Q: What does r2SCAN give for Ni8Sb11Te5 (R3)?
A: The shear modulus is 56 GPa and the Young's modulus is 139 GPa.

Task: estimate the r²SCAN+rVV10 result for a (001)-oriented surface of Tl2WO4 (C2) (remark: may be polar).
Answer: surface energy 0.47 J/m²